DFT results

Formula; Case; Functional; Remark; Result
polar orthorhombic (Pca21) Hf0.5Zr0.5O2 with Y on 6.25% of the cation sites and compensating vacancies on 1.56% of the O sites; (001) film at +3% biaxial strain, one quasi-random Hf15Zr15Y2O63 cell; r2SCAN+rVV10; -; "Z*(Y), mean 3.94 e; Z*(Hf), mean 5.21 e; Z*(Zr), mean 5.28 e; Z*(O), mean -2.62 e"
P21/c monoclinic Hf₀.₅Zr₀.₅O₂ with 6.25% Y and 3.12% Ti cation-site substitution and 1.56% compensating O-site vacancies; stress-free, one quasi-random Zr15Hf14Y2TiO63 cell; r2SCAN+rVV10; -; "Z*(Y), mean 3.97 e; Z*(Hf), mean 5.15 e; Z*(Zr), mean 5.25 e; Z*(Ti), mean 4.66 e; Z*(O), mean -2.59 e"
vacancy-compensated Y-doped Pca2₁ HfO₂, Y on 12.5% of cation sites and vacancies on 3.12% of O sites; (111) film at 0% biaxial strain, one quasi-random Hf28Y4O62 cell; r2SCAN+rVV10; -; "Z*(Y), mean 3.94 e; Z*(Hf), mean 5.13 e; Z*(O), mean -2.57 e"
monoclinic Y:ZrO₂ (space group P21/c) with 12.5% Y on the cation sublattice, 3.12% compensating vacancies on the O sublattice and sequential dopant filling of adjacent cation layers perpendicular to the polar phase's c axis; stress-free, Zr28Y4O62 cell; r2SCAN+rVV10; -; "Z*(Y), mean 3.95 e; Z*(Zr), mean 5.21 e; Z*(O), mean -2.61 e"
yttrium-doped tetragonal ZrO₂ (space group P42/nmc) with Y on 6.25% of its cation sites and compensating vacancies on 1.56% of its O sites; clamped to the polar phase's (111) plane at +3% biaxial strain, in its own lowest orientation, one quasi-random Zr30Y2O63 cell; r2SCAN+rVV10; the tetragonal cell is distorted, and is tetragonal only on average; "Z*(Y), mean 4.00 e; Z*(Zr), mean 5.32 e; Z*(O), mean -2.66 e"
(Y, Nb) co-doped monoclinic ZrO₂ (P21/c) with 12.5% Y and 12.5% Nb on the cation sites; stress-free, one quasi-random Zr24Y4Nb4O64 cell; r2SCAN+rVV10; -; "Z*(Y), mean 3.96 e; Z*(Zr), mean 5.34 e; Z*(Nb), mean 6.30 e; Z*(O), mean -2.64 e"
vacancy-compensated Y-doped Pca2₁ Hf₀.₅Zr₀.₅O₂, Y on 6.25% of cation sites and vacancies on 1.56% of O sites; stress-free, one quasi-random Hf15Zr15Y2O63 cell; r2SCAN+rVV10; -; "Z*(Y), mean 3.97 e; Z*(Hf), mean 5.21 e; Z*(Zr), mean 5.29 e; Z*(O), mean -2.63 e"